{"formula": "adsorbed O atom on the (111) surface of Rh precovered with 1.3 CF3C(O)CHC(O)CF3 per nm²", "case": "1.57 nm² cell, hfac: hexafluoroacetylacetonate", "xc": "optB88-vdW//rev-vdW-DF2", "remark": "the same calculation in rev-vdW-DF2 missed its lab check on clean surfaces", "formation energy (against H2O(g) and H2(g)) [eV]": 0.20}